Simulation summary

Compound; Symmetry; Theory; Calculated band gap [eV]; experiment
lithium perrhenate; I4_1/a; r2SCANh; 4.94; -
BeAlPTe; R3m; HSE06; 2.26; -
LaAlF6; R-3m; HSE06; 8.68; -
SrClF3; P-6m2; PBE0; 5.84; -
Mg3H4O; P-3m1; HSE06; 5.50; -
Hg2BeTe3; Cc; HSE06; 1.16; -
Zn5Ga12O2N14; Imm2; HSE06; 2.12; -
Ca2Cu; Pnma; r2SCAN+rVV10; 0.00; -
strontium cyanamide; Pnma; r2SCAN+rVV10; 3.58; -
MgIn2SnO6; R3; HSEsol; 3.56; -
galenobismutite (PbBi2S4); -; HSE06; 1.55; -
Ti3Nb3W2O16; P-1; rev-vdW-DF2; 0.00; -
BaSn7S8; Cm; r²SCAN; 1.24; -
BaLaThCu3Sb4; Cc; HSE06; 0.65; -
Cs6BeBi2Te; R-3m; HSE06; 1.39; -
beta-uranium disilicide; P6/mmm; r²SCAN; 0.00; -
Al6WO12; R-3; HSE06; 3.95; -
TlScTe2; R-3m; HSE06; 0.67; -
Be8GeSi2As2Se7; Pmn21; r²SCAN; 1.09; -
ordered In0.25Ga0.75Sb; P-43m; HSE06; 0.53; In0.25Ga0.75Sb (alloy, F-43m): band gap 0.5 eV (polycrystal, 300 K, electrical and optical)
Li4CdP2; Cc; G0W0 with spin-orbit coupling; 2.10; -
CuPt-ordered Ga0.5Al0.5As; -; HSE06; 1.69; -
Fe8Co7Ni; Pm-3m; r²SCAN; 0.00; -
Ga2Al3SI9; P1; HSE06; 4.09; -